{"compound": "Al on Si's site near the interface of SiO2 on the polar faces of Al0.25Ga0.75N", "system": "1.9 Å into the amorphous SiO2 from interface 2, the N face, (000-1), of Al0.25Ga0.75N against SiO2, at a site bonded to 1 N + 3 O", "method": "HISS", "remark": "one site in one model; shallow levels aren't counted; includes a wider rearrangement of the stack", "most stable defect charge state with the Fermi energy at the valence-band maximum of Al0.25Ga0.75N [e]": 1, "equilibrium charge state with E_F at the conduction band edge of Al0.25Ga0.75N [e]": -1}
{"compound": "O on N's site with added H near the interface of Al2O3 on Al0.25Ga0.75N(0001)", "system": "3.6 Å from the Al2O3/Ga-face Al0.25Ga0.75N(0001) interface (interface 1), on the Al0.25Ga0.75N side", "method": "r2SCAN", "remark": "one site in one model; shallow levels aren't counted", "most stable defect charge state with the Fermi energy at the valence-band maximum of Al0.25Ga0.75N [e]": 2, "equilibrium charge state with E_F at the conduction band edge of Al0.25Ga0.75N [e]": 0.00}